As2 In4 N1 P1 in P-42m by PET-OMat-S (machine-learned potential) → incompressibility 61 GPa
Ga3 O6 Sc1 in R3 by MACE-MPA-0+D3(BJ) (machine-learned potential) → incompressibility 190 GPa
As2 Sn1 Zn1 in P3m1 by PET-OMat-S (machine-learned potential) → incompressibility 50 GPa
In5GaP6 in P-4m2 by PET-OMat-S+D3(BJ) (machine-learned potential) → incompressibility 67 GPa
S in P3_121 by MACE-MPA-0 (machine-learned potential) (remark: doubtful: it relaxed to a cell whose proportions differ from the given one's by over 8%) → incompressibility 8 GPa [measured: S (orthorhombic, Fddd): bulk modulus 7.7 GPa]
Fe1 Ge2 Mn1 in P6/mmm by PET-OMat-S (machine-learned potential) → incompressibility 131 GPa
In7P5As2 in C2, C2 order with 48% unlike pairs by GFN1-xTB (tight binding) → incompressibility 63 GPa
N3 Sc2 Y1 in P-3m1 by DFT-PBEsol → incompressibility 195 GPa
Y2ScInN4 in R3m by PET-MAD-S 1.6 (machine-learned potential) → incompressibility 166 GPa
rock-salt CdO by DFT-PBE → incompressibility 127 GPa [measured: bulk modulus 148 GPa (monteponite, 298 K, isothermal, K' fixed at 4)]
Pd2 Si1 in Pnnm by PET-MAD-S 1.6 (machine-learned potential) → incompressibility 131 GPa
Bi1 Ge1 Sb3 Se7 in P3m1 by DFT (LDA) → incompressibility 51 GPa
Co1 Fe3 Ni2 in P3m1 by PET-OMat-S (machine-learned potential) → incompressibility 63 GPa
K1 La1 O6 Ti2 in Fm-3m by MACE-MPA-0 (machine-learned potential) → incompressibility 182 GPa
Ru1 Ti1 in Pm-3m by DFT-PBEsol → incompressibility 238 GPa
N5 Nb3 Zr2 in R-3m by PET-MAD-S 1.6 (machine-learned potential) → incompressibility 232 GPa